{"compound": "CaNi4Sb2 (101)", "space_group": "I4/mcm, #140", "system": "slab thickness = 13.5 Å", "method": "DFT-LDA", "electron work function [eV]": 4.06}
{"compound": "Ta4W5 (10-10)", "space_group": "P-3m1, #164", "system": "slab thickness = 3.9 Å", "method": "r2SCAN meta-GGA", "surface formation energy [J/m²]": 3.42}
{"compound": "Au2Ag7InSn2", "space_group": "Amm2, #38", "system": "neutral point defect Ag_{Au}, 36-atom simulation cell, with respect to the elemental phases", "method": "rVV10", "remark": "doubtful: it includes the strain energy of another functional's geometry", "ΔEf [eV]": 0.14}
{"compound": "In3Ga5P2As6", "space_group": "C2", "method": "HSE06 hybrid DFT", "theoretical largest eigenvalue gap in the neighborhood of the Fermi level [eV]": 0.891, "theoretical ε(lowest unoccupied) − ε(highest occupied) [eV]": 0.891}